DFT results

compound  space group  functional  remark  ScYAsSb–ScYAsBi mixing energy (R3m endmembers as reference) [meV per atom]
monoclinic Sc2Y2As2BiSb  #6  r2SCAN+SOC  doubtful: it includes the strain energy of another functional's geometry  0.782